Simulation summary

We ran DFT (LDA) on orthorhombic-I HfO2 [Pbca] (remark: doubtful: it includes the strain energy of another functional's geometry) and found that its energy relative to the P21/c structure is 9.32 meV/atom.